DFT results

formula	space group	system	theory	remark	result
rhombohedral YOF	-	Pt_Y	r²SCAN with HSE06 band edges	spin-orbit coupling matters here, and is left out; less sure for a partly filled d or f shell; the host's gap may be too narrow	transition level ε(+/2+) measured from the VBM 1.41 eV; transition level ε(+/2+) measured down from the CBM 5.23 eV; transition level ε(0/+) measured from the VBM 1.69 eV; transition level ε(0/+) measured down from the CBM 4.95 eV; transition level ε(−/0) measured from the VBM 2.07 eV; transition level ε(−/0) measured down from the CBM 4.57 eV
a-InGaZnO (In:Ga:Zn = 1:3:6)	-	Zn atom (bonded to 4 O; 3.76 Å from the defect) at two interstitial H from a split H2 (charge 0; as one H on metal and a hydroxyl; the metals nearest to either H are Zn at 1.7 Å, Zn at 1.8 Å, Ga at 2.3 Å, Zn at 2.5 Å and In at 2.7 Å)	HSE06 on r²SCAN geometries	such values missed their lab check; a learned potential made the glass	electric quadrupole interaction constant C_Q(⁶⁷Zn) -18.9 MHz
ligand redistribution WH(O)2Cl(g) + SiH4(g) → WH2(O)2(g) + SiH3Cl(g)	-	-	ωB97X-D3(BJ)	-	W–Cl bond distance (reacting bond, first reactant) 2.26 Å; W-Cl Mayer BO (reacting bond, reactant 1) 1.08; Hirshfeld charge of W in the first reactant 0.77 e; reacting Si-H bond distance in reactant 2 1.48 Å; MBO of the reacting Si–H bond in reactant 2 0.96; Si Hirshfeld charge (reactant 2) 0.29 e
Ru(0001) (clean)	-	band of the antisymmetric C-H stretch of CH3 bonded to N (the highest in wavenumber of 3 such; 2 modes per cell) at the reacting site after the step Ta(NMe2)5 → Ta(NMe2)4* + NMe2*, slab model with a cell area of 1.0 nm²	rev-vdW-DF2	the product may have lower forms	mean length of the bonds involved in the stretch 1.098 Å
BaZrO3	Pm-3m, no. 221	cubic perovskite, uniaxial tension along [111], lateral stresses relaxed	r²SCAN	past the first instability in r2SCAN	smallest barium–oxygen separation at maximum stress between atoms that were neighbours at zero strain 2.76 Å; maximum Ba–O bond length at peak stress (bonds as defined in the unstrained crystal) 4.03 Å; smallest zirconium–oxygen separation at maximum stress between atoms that were neighbours at zero strain 2.44 Å; maximum Zr–O bond length at peak stress (bonds as defined in the unstrained crystal) 2.44 Å
amorphous Ga-Zn oxide (Ga:Zn = 1:2)	-	Zn atom (bonded to 4 O at 1.88 to 2.04 Å), defect-free, quenched sample 5	r²SCAN with semicore states	such values missed their lab check; a learned potential made the glass	electric quadrupole interaction constant C_Q(⁶⁷Zn) -21.9 MHz
cubic Y2O3	-	Al_Y–Si_Y pair, net charge 0, electron spin 1/2, host Y sites with 6 bonds to O averaging 2.28 Å and 6 averaging 2.28 Å, symmetry close to C1	PBEsol on HSE06 geometries	this charge is never the stable one	total spin population on the Al atoms 0.00 electrons; total spin population on the O atoms 0.39 electrons; total spin population on the Si atoms 0.01 electrons; total spin population on the Y atoms 0.60 electrons
interstitial O in amorphous In-Ga-Zn oxide (In:Ga:Zn = 10:1:1)	-	mean over 4 sites with 3 In + 1 Zn around the defect's anion	HSE	a learned potential made the glass; not checked against measurements; it may sooner change its charge at most sites; a lower hop is often missed	lowest single-hop barrier (charge -2, the spare oxide ion moves on) 1.16 eV
monoclinic HfO2	-	Lu_Hf–V_O pair, charge 0, spin 1/2, on the O site with 3 Hf at a mean 2.08 Å, about C1 symmetry, nucleus: Hf with 6 O at 2.03 to 2.22 Å, with the most spin	r²SCAN on HSE06 geometries	-	net unpaired spin inside the atomic Voronoi polyhedron 0.289 electrons
bare Co(0001)	-	B atom (bonded to 3 Cl, and to 3 Co of the surface) of intact adsorbed BCl3, coverage 1.19 per nm²	r²SCAN+rVV10	at best metastable, as a reacted form is lower	boron–chlorine bond length 1.90 Å; shortest B–Co_surf bond distance 2.20 Å; maximum B–Co bond distance to the substrate 2.23 Å; z coordinate relative to the highest non-hydrogen atom of the slab without adsorbate 1.8 Å
otherwise clean Si0.75Ge0.25(001)-2×1	-	band of the bend of SiH bonded to three Si (2 modes per cell) at the reacting site before the step Cl* + H* → HCl(g) (at the two atoms of one dimer (Si-Cl and Si-H)), 2.4 nm² cell	r²SCAN+rVV10	-	lower end of the band's harmonic frequency range 604 1/cm; harmonic frequency ω of the band's highest-frequency mode 624 1/cm
Ti2N	P42/mnm, no. 136	Fe_N	PBEsol on r²SCAN geometries	not checked against measurements	dissolution energy of Fe with bulk Fe and N2 as reference states 6.39 eV
hydroxylated (-111) face of monoclinic-phase ZrO2 bearing 4.5 bridging OH groups per square nanometer	-	C atom (in C3H9NOZr; bonded to 3 H and N) of the adsorbed product of the step (O)2Zr(NEtMe)2* + H2O → (O)2Zr(NEtMe)(OH)* + HNEtMe (earlier: Zr(NEtMe)4 binds at O-H and loses NEtMe as HNEtMe, then the grafted group loses NEtMe as HNEtMe to another O-H), θ = 0.75 nm⁻²	r²SCAN ΔSCF on r²SCAN+rVV10 geometries	its lab check passed, but had no case like this; the product may have lower forms	binding energy E_b of the carbon 1s level with respect to the vacuum level of the surface without adsorbates (calibrated to one measured line) 290.28 eV
hydroxylated α-Al2O3(0001), with 15.3 bridging OH per nm²	-	ordered monolayer of the aminosilane C15H36N2Si (O-H* + R-SiMe2(NMe2) → O-SiMe2R* + HNMe2, R = 11-aminoundecyl), 2.56 molecules per nm², 2 per cell	rev-vdW-DF2	this kind of calculation missed its lab check; such tilts were far too large	mean θ_tilt (tail axis to surface normal) 57.5 deg
Mo	Im-3m, no. 229	W-F complex (substitutional W and off-center substitutional F on two Mo sites), 108-site cell, d_pair = 2.35 Å, site-to-site distance 2.73 Å, 1 host neighbor in common, CN(F–Mo) = 4	PBEsol on rescaled r²SCAN geometries	the same calculation in r2SCAN missed its lab check on indium's pairs in Cu and Ag; may include binding to the vacancy beside F	binding energy (positive for attraction) -0.138 eV
α-cristobalite SiO2(101) surface with a single-silanol density of 4.9 nm⁻²	-	reaction O-Co(MeCp)* + H2O → O-Co(OH)* + MeCpH (co-reactant's ligand exchange; following O-H* + Co(MeCp)2 → O-Co(MeCp)* + MeCpH; the grafted Co is bonded to one O and one OH of the surface), 1.63 nm² simulation cell	transition-state theory on ωB97M-V//r²SCAN+rVV10	r2SCAN+rVV10 missed its lab check on barriers; a higher saddle may lie on the way; a spin crossing wasn't calculated; the products lie above the transition state; the reference surface relaxed to a lower form	common logarithm of the barrier-crossing frequency per free site, in s⁻¹, from the gas at 1 Torr and 100 °C -5.9; common logarithm of the barrier-crossing frequency per free site, in s⁻¹, from the gas at 1 Torr and 200 °C -4.4; common logarithm of the barrier-crossing frequency per free site, in s⁻¹, from the gas at 1 Torr and 300 °C -3.3; common logarithm of the barrier-crossing frequency per free site, in s⁻¹, from the gas at 1 Torr and 400 °C -2.6; log10[k(100 °C)/s⁻¹], starting from the adsorbed state 0.1; log10[k(200 °C)/s⁻¹], starting from the adsorbed state 2.8